DFT results

Crystal	Symmetry	Case	Theory	Result
CaCo2Sn2	I4/mmm	-	PET-OMat-S (machine-learned potential)	wavenumber of the lowest-lying optical phonon at the Brillouin zone centre (negative if imaginary) 71.89 1/cm
AgIn2PSe2	I-4m2	-	PET-OMat-S (machine-learned potential)	wavenumber of the lowest-lying optical phonon at the Brillouin zone centre (negative if imaginary) 36.59 1/cm
Pt4Cu3AgAs8	P-3m1	-	MACE-MPA-0 (machine-learned potential)	wavenumber of the lowest-lying optical phonon at the Brillouin zone centre (negative if imaginary) 36.39 1/cm
Pb2MgZnTe4	Pm	-	PBEsol	wavenumber of the lowest-lying optical phonon at the Brillouin zone centre (negative if imaginary) 11.78 1/cm; average high-frequency dielectric constant 9.199; direction-averaged n(0) 3.033
CdSn3O4	I4mm	-	rVV10	wavenumber of the lowest-lying optical phonon at the Brillouin zone centre (negative if imaginary) 53.10 1/cm
In5N3Sb2	R3m	-	MACE-MPA-0 (machine-learned potential)	wavenumber of the lowest-lying optical phonon at the Brillouin zone centre (negative if imaginary) 15.58 1/cm
BaCaCu4O6	P21/m	-	SevenNet-l3i5 (machine-learned potential)	wavenumber of the lowest-lying optical phonon at the Brillouin zone centre (negative if imaginary) 59.71 1/cm
Mn4PtPd2Ni3	P4mm	-	r²SCAN	wavenumber of the lowest-lying optical phonon at the Brillouin zone centre (negative if imaginary) 61.06 1/cm
HfW2C2	R-3m	-	MACE-MPA-0 (machine-learned potential)	wavenumber of the lowest-lying optical phonon at the Brillouin zone centre (negative if imaginary) 70.92 1/cm
Hg5ZnS4TeSe	Pm	-	Stillinger-Weber (force field)	wavenumber of the lowest-lying optical phonon at the Brillouin zone centre (negative if imaginary) 36.43 1/cm
Ga4NbO8	C2/m	-	SevenNet-0 (machine-learned potential)	wavenumber of the lowest-lying optical phonon at the Brillouin zone centre (negative if imaginary) 87.04 1/cm
TiS2O6	P-3m1	-	SevenNet-l3i5+D3(BJ) (machine-learned potential)	wavenumber of the lowest-lying optical phonon at the Brillouin zone centre (negative if imaginary) -74.12 1/cm
Au2TeBr6	R-3	-	r2SCAN+D3(BJ)	wavenumber of the lowest-lying optical phonon at the Brillouin zone centre (negative if imaginary) 28.47 1/cm
Ag12Al5In	P-62m	-	MACE-MPA-0 (machine-learned potential)	wavenumber of the lowest-lying optical phonon at the Brillouin zone centre (negative if imaginary) 52.39 1/cm
MnFe3	Pmmn	-	MEAM (force field)	wavenumber of the lowest-lying optical phonon at the Brillouin zone centre (negative if imaginary) 114.8 1/cm
NaSnF2I	P21/m	-	PET-MAD-S 1.6 (machine-learned potential)	wavenumber of the lowest-lying optical phonon at the Brillouin zone centre (negative if imaginary) 25.54 1/cm
HgGaSbS	R3m	-	PBEsol	wavenumber of the lowest-lying optical phonon at the Brillouin zone centre (negative if imaginary) 28.21 1/cm
C6H16ClN	P31c	at 0.5 GPa	CHGNet 0.3.0+D3(BJ) (machine-learned potential)	wavenumber of the lowest-lying optical phonon at the Brillouin zone centre (negative if imaginary) -63.44 1/cm
V6RhGa	Pm-3	-	PBEsol	wavenumber of the lowest-lying optical phonon at the Brillouin zone centre (negative if imaginary) 147.9 1/cm
C6H6N2OS2	P21	at 0.5 GPa	rVV10	wavenumber of the lowest-lying optical phonon at the Brillouin zone centre (negative if imaginary) 56.64 1/cm
RuRhNiAg	Cmm2	-	PET-OMat-S (machine-learned potential)	wavenumber of the lowest-lying optical phonon at the Brillouin zone centre (negative if imaginary) -119.4 1/cm
Cd2AlIn3S8	R-3m	-	MACE-MPA-0+D3(BJ) (machine-learned potential)	wavenumber of the lowest-lying optical phonon at the Brillouin zone centre (negative if imaginary) 47.53 1/cm
K2HfTaO6	P4/mmm	-	PBEsol	wavenumber of the lowest-lying optical phonon at the Brillouin zone centre (negative if imaginary) 46.77 1/cm
Pd2AlPb	P21/c	-	PET-MAD-S 1.6 (machine-learned potential)	wavenumber of the lowest-lying optical phonon at the Brillouin zone centre (negative if imaginary) 50.04 1/cm